- Si(100)-(2×1), with one H on each dimer atom, band of the B-B stretch of BH2 bonded to B (mixed with the skeletal bend at Si bonded to B and three Si; one mode per cell) at the reacting site after the step Si-H* + B2H6 → Si-B2H5* + H2, 1.2 nm² cell: r2SCAN+rVV10 (remark: the product may have lower forms) harmonic vibrational wavenumber ν̃ 823 cm⁻¹
- SiF₂CH₃* → SiFCH₃* + F* on Co/Si-terminated CoSi₂(110): harmonic transition-state theory on r2SCAN+rVV10//rev-vdW-DF2 (remark: the same calculation in rev-vdW-DF2 missed its lab check on barriers) lg(k_fwd/s⁻¹) at 200 °C 8.3, lg(k_fwd/s⁻¹) at 300 °C 9.1, lg(k_fwd/s⁻¹) at 400 °C 9.7, log10 of the reverse reaction rate per site in s⁻¹ at unit coverages and 300 °C 11.0
- amorphous GeSe, reaction Ge-Se + H2O → Ge-OH + H-Se of one molecule with one Ge-Se bond, at one 2.37 Å bond picked as typical, with the attacked Ge bonded to 2 Se and 2 Ge, and the leaving Se to 2 Ge at an angle of 107° to the bond: PBE0-D3(BJ) on r2SCAN+rVV10 geometries (remark: a learned potential made the glass; the highest of 2 saddles) calculated supercell bandgap at the Γ point in the transition state 1.89 eV
- indium gallium oxide (amorphous, 2 In per 1 Ga), O atom (bonded to 2 In and 1 Ga at 1.88 to 2.15 Å), pristine, quenched model 5: r2SCAN with semicore states (remark: such values missed their lab check; a learned potential made the glass) ¹⁷O QCC (C_Q) 4.22 MHz